Q: What does a collision-limit estimate on ωB97M(2)//PBE0-D3(BJ) with Lindemann falloff give for the gas-phase reaction SiCl3OCH(CH3)2 → SiCl3OC(CH3)2 + H (remark: not checked against measurements)?
A: The upper bound on the rate constant as log10(k/s⁻¹), 300 °C, 100 Pa N₂ is -19.6.

Q: What does HSE06 (partly with r2SCAN force constants) + T-matrix and Boltzmann transport give for Ge on B's site in cubic BAs (space group F-43m) (charge +1, no free-carrier scattering, 1e20 defects/cm³) (remark: the same calculation in r2SCAN missed its lab check on dopants that give free carriers; from a small supercell, whose images affect the defect strongly)?
A: The lattice thermal conductivity κ_L at 300 K for a boundary mean free path of 20 nm is 20.0 W/m-K, the lattice thermal conductivity κ_L at 300 K for a boundary mean free path of 100 nm is 57.5 W/m-K and the lattice thermal conductivity κ_L at 300 K for a boundary mean free path of 1000 nm is 124 W/m-K.

Q: What does rev-vdW-DF2 give for CNH₂* → CNH* + H* on Ru(101̄1) (remark: not checked against measurements)?
A: The ΔE of reaction with adsorbates at infinite separation is -0.20 eV.

Q: What does TASK give for orthorhombic B₃V₂ (space group Cmcm, no. 63) (remark: not checked against measurements)?
A: The areal ballistic conductance for transport normal to the (111) plane is 0.764 ×10¹⁵ S/m² and the direction-averaged specific Sharvin conductance is 0.739 ×10¹⁵ S/m².